DFT results

AuAgY2S4 (Pm) was studied in DFT (r2SCAN) (remark: doubtful: the cell and its end members may not have kept one structure), where its excess enthalpy over a mechanical mixture of P2/m YAgS2 and P2/m YAuS2 equals 2.383 meV per atom.